DFT results

We ran GW (G₀W₀@r2SCAN) on monoclinic BaSbS₂F (P2₁/c) and found that its calculated smallest direct gap is 3.234 eV.

When UFeAs2 (P4/nmm) (+2% uniaxial strain along [100]) is calculated with MS-B86bl, the density of states within about 0.2 eV of the Fermi energy is 1.239 states/eV per atom, the spin polarization near the Fermi level is 36.39 % and the highest spin moment of any atom is 0.748 μB.

We ran rVV10 on Fe2Ga2Se5 (P-3m1) (remark: not the ground state) and found that its ΔEf is -0.25 eV atom⁻¹.

When hexagonal MgCdZnSe₃ (P6₃mc) (at 6 GPa) is calculated with r²SCAN, the hole effective mass mh* harmonically averaged over directions is 0.512 m_0 and the median optical excitation energy is 6.330 eV.

We ran vdW-DF2 on monoclinic Ti₂TaNbCo₄Al₄ (Cm) and found that its ΔEf is -0.35 eV atom⁻¹.

We ran GGA-PBEsol on TiNiGe4 (F222) and found that its density of states within about 0.2 eV of the Fermi energy is 0.536 states/eV per atom.

When rhombohedral DyRbSe₂ (R3̄m) is calculated with HISS, the highest spin moment of any atom is 4.853 μB.

We ran r²SCAN on TiWO5 (Amm2) (-3% biaxial strain in the (010) plane, other dimensions held) and found that its mean nearest-neighbour distance is 1.855 Å, its minimum distance from Ti to its nearest neighbors is 1.831 Å and its distance from Ti to its farthest first-shell neighbor is 1.973 Å.

We ran mBJ on rhombohedral LiLa₂FeO₆ (R3̄) (remark: not the ground state) and found that its highest spin moment of any atom is 2.404 μB.

We ran LAK on tetragonal Y₆Sc₂CN (P4/mmm) (on the lattice of Y6Ga2CN) and found that its density of states within about 0.2 eV of the Fermi energy is 1.200 states/eV per atom.

When orthorhombic CaMgTi₄O₁₀ (Amm2) (+1% uniaxial strain along [001]) is calculated with r2SCAN+D3(BJ) (remark: doubtful), the electron effective mass is 1.35 m_0.

When monoclinic SrCuCrS₃ (P2₁/m) (spins up-down-up-down) is calculated with LDA (VWN)+U, the total magnetic moment per atom is 0.00 μB per atom.